Compound & Space group & System & Functional & Remark & Largest eigenvalue of the on-site force-constant matrix (all other atoms held fixed) [eV/Å²] & Self-force constant along the middle principal axis with the rest of the lattice frozen [eV/Å²] & on-site force constant along the softest direction (all other atoms fixed) [eV/Å²] \\
\hline
alpha-quartz SiO$_2$ & P3$_2$21 & B substitutional on Si paired with an As substitutional on Si (B$_{\mathrm{Si}}$–As$_{\mathrm{Si}}$), charge 0, C1 symmetry, atom: the defect's B, with 4 O as neighbours & DFT-r2SCAN & the structure may be metastable in r2SCAN & 39.4 & 36.8 & 9.77 \\